DFT results

Hf2Si3C3Sn2 (space group R3m)
functional: MACE-MPA-0 (machine-learned potential)
energy of formation: 0.2 eV/atom

GeSc₂TiO₆ (space group R3), (0001)-plane biaxial strain: -1%
functional: GGA-PBEsol
remark: doubtful
mean electron mass: 1.51 m_e

Ba₂TiSnO₆ (space group P4/mmm), (001)-plane biaxial strain: -0.75%
functional: DFT-LDA
volume: 13 Å³/atom

NbMoTe4, sheet
functional: r²SCAN
density of states within about 0.2 eV of the Fermi level: 0.632 states/eV per atom